DFT results

Within DFT (r2SCAN), PbTa2O6 [Pnma] is found to have a density of 9.15 g/cm³, an energy above competing phases of 0 meV/atom and a cohesive energy of 6.74 eV/atom.